Computed values

crystal & space group & system & functional & remark & result \\
\hline
TaMoS3Se & P3m1 & - & r2SCAN+D3(BJ) & - & mean density of states in a window of roughly ±0.4 eV centred on E_F 0.341 states/eV per atom \\
Ga₈TeSe₅S₂ & P3m1 & neutral vacancy on the S sublattice (V(S)) (site 2 of 2), 48-atom cell, from the pure elements & r2SCAN+rVV10 & doubtful: it includes the strain energy of another functional's geometry & formation energy E_f 3.78 eV \\
Al₇P₄Sb₂As & P1 & - & DFT-HSE06 & - & calculated E_g 1.89 eV \\
AgHg2TlS4 & I-42m & - & PET-OMat-S (machine-learned potential) & - & elastic stiffness constant C44 24.17 GPa; Poisson's ratio from the Hill-averaged bulk and shear moduli 0.348 \\
nickel platinum oxide (NiPtO₃) & R3̄ & O-site S (S(O)), 1 in 24 & DFT-r2SCAN & not the ground state & total spin moment per cell 16 μB; largest on-site spin moment 1.643 μB \\
hafnium indium antimonide (Hf₆In₅Sb) & Cmmm & In-site Tl (Tl(In)) (site 2 of 3), 1 in 15 & DFT-r2SCAN & - & unit cell dimension a 4.418 Å; unit-cell edge length b 13.33 Å; c-axis lattice parameter 8.757 Å; mean dopant-site bond length (CN = 12) 3.142 Å; ΔV_atom/V_atom 0.165 % \\
Hg6SeSTe4 & Cm & - & PET-MAD-S 1.6 (machine-learned potential) & - & formation enthalpy -0.21 eV/atom \\
BaV2O6 & P21/c & (010) surface, 5.3 Å film & DFT-r2SCAN & - & CBM depth below vacuum 3.65 eV \\
Mg₂Tl intermetallic & P31m & neutral H at an interstitial site (Hᵢ), 54-atom cell, Mg-rich & DFT-r2SCAN & - & formation energy E_f 0.21 eV \\
MgMnZn6 & Amm2 & (010) surface, 4.1 Å film & BEEF-vdW & doubtful & DOS spin polarization near E_F 2.00 % \\
indium aluminum arsenide (InAlAs₂) & P3m1 & - & DFT-HSE06 & - & average volume per atom 25.5 A^3/atom \\
RhCoAl₂ intermetallic & Fm3̄m & Co-site Ru (Ru(Co)), 1 in 8 & mBEEF & doubtful: it includes the strain energy of another functional's geometry & substitution energy -0.77 eV \\
anatase titanium(IV) oxide & - & O-site Se (Se(O)), 1 in 20 & r2SCAN+rVV10 & doubtful: it includes the strain energy of another functional's geometry & substitution energy 5.51 eV \\
(001)-oriented alpha-digallium tetrabromide surface & - & 15.0 Å film & DFT-r2SCAN & - & surface energy per unit area 0.05 J m-2 \\
NbS₂H & - & S-site Te (Te(S)) in a sheet, 1 in 18 & DFT-PBEsol & doubtful & ionization energy 6.57 eV \\
strontium gold nitride (Sr₄Au₂N) & I4/mmm & neutral vacancy on the N sublattice (V(N)), 35-atom cell & HSE12s & - & mean density of states in a window of roughly ±0.4 eV centred on E_F 0.409 states/eV per atom \\
Y₂O₂BrI & P4mm & two-dimensional crystal, 1 layer & DFT (LDA) & - & cleavage energy 0.15 J m-2 \\
MgTiAu₄ intermetallic & P4/mmm & (110) slab, 4.8 Å film & DFT-r2SCAN & - & mean nearest-neighbor separation 2.739 Å; z_max − z_min of the slab's atomic positions 2.780 Å; minimum nearest-neighbour distance 2.663 Å \\
RuO2 & C2/m & (001) surface, 10.8 Å film & vdW-DF-C09 & - & surface energy per unit area 1.38 J m-2 \\
AsO₂ (arsenic dioxide) & - & two-dimensional crystal & LAK & - & CBM depth below vacuum 4.50 eV \\
cesium tantalum vanadium chloride (Cs₂TaVCl₁₂) & P2/m & - & DFT (LDA) & doubtful: it includes the strain energy of another functional's geometry & E_mix (ref. CsVCl₆ and CsTaCl₆, both C2/m) 0.996 meV/atom \\
Nb₅Cr₄Fe intermetallic & P4/mmm & (110) slab, 6.5 Å film & r2SCAN+rVV10 & - & magnetization M 0.79 Bohr magnetons per atom \\
cobalt aluminum fluoride (CoAlF₆) & R3̄ & (101̄0) slab, 4.3 Å film & DFT-PBEsol & doubtful: the cells may differ in a second way, such as a distortion that only some of them made, so their differences needn't come from the stated change & CBM depth below vacuum 8.01 eV \\
(010)-oriented GeSiCSn surface & Pmm2 & 5.6 Å film & DFT-PBEsol & doubtful & E_vac − E_F 4.57 eV \\
BiTe2 & C2/m & sheet, 2 layers & r2SCAN+D3(BJ) & - & CBM effective mass 0.40 m₀ \\
VPt₁₂Au₃ intermetallic & P4/mmm & - & TASK & - & mean density of states in a window of roughly ±0.4 eV centred on E_F 0.982 states/eV per atom \\
Cd₄HgSeTe₄ & Cm & - & DFT-r2SCAN & - & formation enthalpy -0.52 eV/atom \\
potassium sodium titanium fluoride (KNaTiF₆) & P312 & neutral Ti interstitial (Tiᵢ), 27-atom cell & HSE12 & - & calculated largest gap near E_F 3.240 eV; calculated HOMO-LUMO gap 2.953 eV; total spin moment per cell 4 μB; largest on-site spin moment 0.912 μB \\
MgInSnBi intermetallic & P4mm & - & DFT-r2SCAN & doubtful & Fermi-surface average of v_F 9.116 10⁵ m/s \\
titanium cobalt germanide (TiCoGe₂) & P4/nmm & neutral vacancy on the Ge sublattice (V(Ge)) (4-fold site), 32-atom cell, from the pure elements & DFT-r2SCAN & - & formation energy E_f 2.60 eV \\
Hf2CoNi6 & C2/m & (001) surface, 17.8 Å film & HISS & doubtful: it includes the strain energy of another functional's geometry & surface energy per unit area 2.51 J m-2 \\
Ba₂MgBi₂ intermetallic & Cmc2₁ & (100) slab, 7.5 Å film & DFT-PBEsol & - & surface energy per unit area 0.69 J m-2 \\